Simulation summary

According to DFT (PBEsol), BiRuO3 in R3c (-4.5% uniaxial strain along [0001], other dimensions held) has a calculated energy band gap of 0.00 eV.

At the DFT (PBEsol) level, Cs2RhCl3I3 in #160 shows an atomic volume of 34.2 Å^3/atom.

According to PBE0@PBE, YAH (yttrium monoaluminate) (biaxially strained by +3% in the (11-20) plane) has a calculated lowest direct band-gap energy E_dir of 6.075 eV.

According to DFT (PBE), Ta2NbTiC3 in #160 (pressure: 10 GPa) has an atomic volume of 11.8 Å^3/atom.